First-principles data

NiI2(ads) → NiI(ads) + I(ads) on Ni-terminated δ-Ni2Si(100) (axes b < a < c) by r2SCAN+rVV10//rev-vdW-DF2 (remark: this method puts whole depositions too far uphill) -> energy change of the surface reaction, each species adsorbed on its own -0.35 eV
otherwise clean Si(001)-2×1, with one Ge atom just under the site, reaction SiH2* → SiH* + H* (decomposition of an adsorbed fragment; the group's H moves to a surface Si atom that is bonded to its site) bridging neighbouring atoms of two dimers in one row (Si and Si), 2.36 nm² cell by r2SCAN+rVV10 (remark: not checked against measurements; a state with two lone dangling bonds may have a lower, spin-polarized form) -> Δ_rE 0.28 eV
*SiClCH2CHCH2 → *SiCH2CHCH2 + *Cl on CoSi2(111) (Si-terminated) by r2SCAN+rVV10//rev-vdW-DF2 (remark: not checked against measurements) -> energy change of the surface reaction, each species adsorbed on its own 0.08 eV
surface dissociation step CH3CH2CH2C* + * → CH3CH2CHC* + H* on Ni/Si-terminated NiSi(111) by rev-vdW-DF2 (remark: not checked against measurements) -> energy change of the surface reaction, each species adsorbed on its own -0.32 eV
W native oxide, modeled as a-WO3 with 4.1 OH/nm², reaction EtOH → OEt* + H* (by O-H scission; EtOH = ethanol), in-plane cell area 1.46 nm² by HSE06-D3(BJ)//r2SCAN+rVV10 (remark: not checked against measurements; one patch of a glass that a learned potential made) -> reaction energy from the separated reactants to the adsorbed products -0.58 eV
clean ruthenium (0001) surface, reaction C6H13S* → C6H12 + SH* at a full inhibitor layer of hexanethiol (bound by HexSH → C6H13S* + ½ H2; 5.7 per nm²), in-plane cell area 1.57 nm² by RPBE//r2SCAN+rVV10 (remark: r2SCAN+rVV10 missed its lab check on layers' densities and losses) -> ΔE_r (products adsorbed on the surface) 1.31 eV
amorphous Si3N4, reaction Si-N + H2 → Si-H + H-N of one molecule with one Si-N bond, lowest found in a search over such bonds by r2SCAN+rVV10 (remark: this method missed its lab check on reaction energies; a learned potential made the glass; the attacked bond doesn't fully break) -> reaction energy ΔE referenced to the isolated molecule and the bare glass, negative if favorable -0.38 eV
TiN(111) covered by a complete O layer continuing the N sublattice, with H on one third of the O atoms, reaction Mo(CO)6 → Mo(CO)5* + CO, in-plane cell area 0.93 nm² by r2SCAN+rVV10 (remark: not checked against measurements) -> reaction energy from the separated reactants to the adsorbed products -0.03 eV, overall reaction energy, separated reactants to separated products 0.31 eV, energy cost of desorbing the volatile by-product 0.34 eV
Cl atom transfer from adsorbed Al(C2H5)Cl2 to the Al-terminated θ-CuAl2(001) surface, leaving Al(C2H5)Cl* by r2SCAN+rVV10//rev-vdW-DF2 (remark: this method puts whole depositions too far uphill) -> energy change of the surface reaction, each species adsorbed on its own 0.22 eV
reaction step from MoO2Cl2* and SiH3* to MoO2Cl* and SiH3Cl* on the Mo(111) facet by rev-vdW-DF2 (remark: this method puts whole depositions too far uphill) -> energy change of the surface reaction, each species adsorbed on its own 1.41 eV
amorphous HfO2 with 6.7 OH per nm², reaction [C6H13S]* + HfCl4 → Cl* + [C6H13S]HfCl3 at a full inhibitor layer of hexanethiol (bound by HexSH + OH* → C6H13S* + H2O; 4.2 per nm²), 1.19 nm² cell by ωB97M-V//r2SCAN+rVV10 (remark: not checked against measurements; one patch of a glass that a learned potential made; other bonds change too; the separated products may be too high) -> overall reaction energy, separated reactants to separated products 0.53 eV
amorphous SiO2 with 4.1 OH per nm², reaction OctSH → C8H17S* + H* (by S-H scission, opening one of the surface's Si-O bonds; OctSH = 1-octanethiol), 2.90 nm² cell by rev-vdW-DF2//r2SCAN+rVV10 (remark: not checked against measurements; one patch of a glass that a learned potential made; the slab has a lower form) -> ΔE_r for forming the adsorbed products from the non-interacting reactants, with the surface annealed -0.20 eV
clean tungsten (110) surface, reaction MoCl5 → MoCl5* (between the inhibitors) at a full inhibitor layer of iodoethane (bound by EtI → C2H4* + I* + ½ H2; 2.7 per nm²), in-plane cell area 1.48 nm² by optB88-vdW//r2SCAN+rVV10 (remark: not checked against measurements; the inhibitors move aside, over an unknown barrier) -> reaction energy from the separated reactants to the adsorbed products -2.10 eV
the reaction TaH3(cyclo[CCHCHCHCH])(Cp)* → TaH3(Cp)* + cyclo[CCHCHCHCH]* on Si-terminated TaSi2(10-12) by r2SCAN+rVV10//rev-vdW-DF2 (remark: this method puts whole depositions too far uphill; the surface itself rearranges) -> energy change of the surface reaction, each species adsorbed on its own -0.79 eV
surface reaction cyclo[CH(O)CHCHCHCH](ads) → Cp(ads) + O(ads) on Ir(111) by rev-vdW-DF2 (remark: not checked against measurements) -> energy change of the surface reaction, each species adsorbed on its own -0.43 eV
bare monoclinic ZrO2(-111), etch step *OH + *OH → *O + H2O(g) (H2O forming from OH and a neighbouring OH; once the site has reacted with 2 HBr), 1.33 nm² cell by RPBE//r2SCAN+rVV10 (remark: not checked against measurements; the initial surface may have a lower form) -> energy of reaction with the products at infinite separation 1.85 eV, energy change of the surface reaction up to the adsorbed products, without desorption 0.82 eV